Calculations on an O vacancy in amorphous In-W-Zn oxide (In:W:Zn = 3:1:2) (mean over sites, Fermi level at the conduction band minimum, against ½O2) with DFT-HSE06 (remark: a learned potential made the glass; not checked against measurements; single trapped electrons weren't searched, and may be lower in hybrids; some of its traps are shallow in r2SCAN, and may ionise in a larger cell; at some sites another trap is over 1 eV lower) yield a formation energy (charge 0) of 3.36 eV.
With HSE06+D3(BJ), we obtain for an O vacancy in the near-interface region of amorphous Al2O3 on a single MoS2 layer (6.3 Å into the amorphous Al2O3 from interface 2, at a site bonded to 3 Al, Fermi level at the VBM of monolayer MoS2, against O2 molecules) (remark: one site in one model; includes a wider rearrangement of the stack; an unsure charge correction; not checked against measurements) a formation energy (charge +1) of 3.58 eV.
With DFT-HSE06, we obtain for interstitial F in amorphous In-Ga-Zn-O with an In:Ga:Zn atomic ratio of 1:1:4 (at a site where it rests at charge -1 as a fluoride ion, with F bonded to Zn at 2.12 Å, In at 2.20 Å, In at 2.45 Å, Fermi level at the conduction band minimum, against ½F2) (remark: a learned potential made the glass; not checked against measurements; one site in one model) a formation energy (charge -1) of -3.53 eV.
Calculations on atomic H on Al(CH3)-precovered (2.0 nm⁻²) Al/Rh-terminated RhAl(110) (1.01 nm² cell) with RPBE//rev-vdW-DF2 (remark: the same calculation in rev-vdW-DF2 missed its lab check on clean surfaces) yield a formation energy (against H2(g)) of -0.36 eV and a change in adsorption energy from the clean surface (positive if weaker) of 0.00 eV.
With DFT-r2SCAN, we obtain for interstitial C near the interface of nitrided SiO2 on the polar faces of 4H-SiC (0.6 Å into the amorphous SiO2 from interface 2, the C face, (000-1), of 4H-SiC against nitrided SiO2, bonded to 1 C + 3 Si at charge +2, bonded to 1 C + 2 Si at charge -4, Fermi level at the VBM of 4H-SiC, against graphite) (remark: one site in one model; includes a wider rearrangement of the stack; the defect moves or rebonds away from this site; not checked against measurements) a formation energy (charge -1) of 4.85 eV.
Calculations on adsorbed Ir(cyclo-C(CH2)CHCHCHCH) on the (100) facet of iridium with optB88-vdW//rev-vdW-DF2 (remark: the same calculation in rev-vdW-DF2 missed its lab check; an adsorbate's ring lies on the surface, and has nearly left its metal) yield a formation energy (against Ir(s), CH4(g) and H2(g)) of 4.40 eV.
Calculations on an O vacancy in the near-interface region of amorphous HfO2 on a single WSe2 layer (2.5 Å into the amorphous HfO2 from interface 1, at a site bonded to 3 Hf, Fermi level at the VBM of monolayer WSe2, against O2 molecules) with HISS (remark: one site in one model; the defect moves or rebonds away from this site; a lower structure may be missing; not checked against measurements) yield a formation energy (charge +2) of 2.58 eV.
With DFT-HSE06, we obtain for interstitial H near the interface of monoclinic HfO2(001) on amorphous SiO2 (0.2 Å into the amorphous SiO2 from interface 2, bonded to 1 O at charge +2, bonded to 1 Hf + 1 Si at charge -1, Fermi level at the VBM of monoclinic HfO2, against H2 molecules) (remark: one site in one model; includes a wider rearrangement of the stack; its rebonding leaves an atom further out short of a bond; the H stays a proton, with its electrons on the stack's own atoms; not checked against measurements) a formation energy (charge 0) of 1.75 eV.
With DFT-r2SCAN, we obtain for a Ga vacancy near the SiO2/GaN interface, polar faces (3.3 Å into the GaN from interface 1, the Ga face, (0001), of GaN against SiO2, at a site bonded to 4 N, Fermi level at the VBM of GaN, against α-Ga) (remark: one site in one model; the defect moves or rebonds away from this site; not checked against measurements) a formation energy (charge +3) of 6.62 eV and a formation energy (charge +2) of 6.99 eV.
With DFT-HSE06, we obtain for an O vacancy near the interface of HfO2/SiO2 on Si(001) (model 2) (4.6 Å into the amorphous HfO2 from interface 3, the second interface of SiO2 with HfO2, at a site bonded to 3 Hf, Fermi level at the VBM of Si, against O2 molecules) (remark: one site in one model; not checked against measurements) a formation energy (charge 0) of 6.76 eV.
With r²SCAN+rVV10//rev-vdW-DF2, we obtain for BH2(ads) on B-precovered Ru(10-15) with an B areal density of 11.8 × 10^14 cm⁻² (1.35 nm² cell) (remark: the same calculation in rev-vdW-DF2 missed its lab check on clean surfaces) a formation energy (against BH3(g) and H2(g)) of -2.45 eV and a change in adsorption energy from the clean surface (positive if weaker) of 0.48 eV.
With rev-vdW-DF2, we obtain for CH3C(CH2)CH2 adsorbed on the Al/Ru-terminated RuAl(110) surface (remark: this method missed its lab check) a formation energy (against CH4(g) and H2(g)) of 2.20 eV.
Calculations on CH2NCH2 adsorbed on the Pt(111) surface with r²SCAN+rVV10//rev-vdW-DF2 (remark: the same calculation in rev-vdW-DF2 missed its lab check) yield a formation energy (against CH4(g), NH3(g) and H2(g)) of 2.06 eV.
Calculations on O_i near Al2O3/As-terminated In0.5Ga0.5As(001) (2.9 Å into the amorphous Al2O3 from interface 1, the upper As-terminated (001) face of In0.5Ga0.5As against Al2O3, bonded to 3 Al at charge -2, Fermi level at the VBM of In0.5Ga0.5As, against O2 molecules) with DFT-r2SCAN (remark: one site in one model; includes a wider rearrangement of the stack; the defect moves or rebonds away from this site; not converged with the cell's size; not checked against measurements) yield a formation energy (charge -2) of -3.00 eV.
Calculations on an As vacancy near the interface of HfO2 on In-terminated InAs(001) (8.1 Å into the InAs from interface 1, the upper cation-terminated (001) face of InAs against HfO2, at a site bonded to 4 In, Fermi level at the VBM of InAs, against grey As) with HISS (remark: one site in one model; not checked against measurements) yield a formation energy (charge +3) of 1.91 eV, a formation energy (charge +2) of 2.41 eV, a formation energy (charge +1) of 2.42 eV, a formation energy (charge 0) of 3.42 eV, a formation energy (charge -1) of 4.21 eV and a formation energy (charge -2) of 5.64 eV.
With r²SCAN+rVV10//rev-vdW-DF2, we obtain for atomic H adsorbed on Ru/Si-terminated CsCl-type RuSi(110) precovered with 16.5 Ru per nm² (0.97 nm² cell) (remark: the same calculation in rev-vdW-DF2 missed its lab check on clean surfaces; the program warned about an electronic state) a formation energy (against H2(g)) of -1.09 eV and a change in adsorption energy from the clean surface (positive if weaker) of -0.81 eV.
Calculations on a single F-for-O substitution in an amorphous InGaZnO4 model obtained by cooling at 3 K ps⁻¹ (at an O site originally bonded to Ga at 1.89 Å, Ga at 1.89 Å, Ga at 1.92 Å, Fermi level at the conduction band minimum, against ½F2 and ½O2) with HISS (remark: a learned potential made the glass; not checked against measurements; one site in one model; includes a lasting rearrangement of the glass) yield a formation energy (charge +1) of -0.91 eV.
With rev-vdW-DF2, we obtain for surface-bound Ni(NO) on aluminum-terminated NiAl(100) (remark: this method missed its lab check; some starts fell apart, so it may be short-lived) a formation energy (against Ni(s), NH3(g), H2O(g) and H2(g)) of 1.31 eV.
With HISS, we obtain for phosphorus vacancy in the vicinity of the interface between a pseudomorphic In0.5Ga0.5P layer and GaAs(001) (3.5 Å into the In0.5Ga0.5P from interface 1, at a site bonded to 2 Ga + 2 In, Fermi level at the VBM of GaAs, against black P) (remark: one site in one model; includes a wider rearrangement of the stack; not converged with the cell's size; not checked against measurements) a formation energy (charge -3) of 7.66 eV.
Calculations on Ni(CH3NC(CH3)NCH2)(Me-amd) adsorbed on Ni/Si-terminated NiSi(010) (axes b < a < c) (Me-amd: N,N'-dimethylacetamidinate) with optB88-vdW//rev-vdW-DF2 (remark: the same calculation in rev-vdW-DF2 missed its lab check; the surface itself rearranges) yield a formation energy (against Ni(s), CH4(g), NH3(g) and H2(g)) of 5.37 eV.
Calculations on CH3CC adsorbed on the Hf/N-terminated HfN(100) surface with RPBE//rev-vdW-DF2 (remark: the same calculation in rev-vdW-DF2 missed its lab check) yield a formation energy (against CH4(g) and H2(g)) of 4.19 eV.
With RPBE//rev-vdW-DF2, we obtain for Sc(CH3NCH2)(N(CH3)2) adsorbed on Sc/Si-terminated ScSi(010) (axes c < a < b) (remark: the same calculation in rev-vdW-DF2 missed its lab check) a formation energy (against Sc(s), CH4(g), NH3(g) and H2(g)) of 3.05 eV.
With DFT-HSE06, we obtain for interstitial Cl in amorphous In-Ga-Zn oxide (In:Ga:Zn = 1:3:2) (at a site where it rests at charge -1 as a chloride ion, with Cl bonded to Ga at 2.35 Å, Ga at 2.55 Å, Fermi level at the conduction band minimum, against ½Cl2) (remark: a learned potential made the glass; not checked against measurements; one site in one model; includes a lasting rearrangement of the glass) a formation energy (charge -1) of -1.05 eV.
With RPBE//rev-vdW-DF2, we obtain for CH2CC adsorbed on Co/Si-terminated CoSi2(110) (remark: the same calculation in rev-vdW-DF2 missed its lab check) a formation energy (against CH4(g) and H2(g)) of 4.93 eV.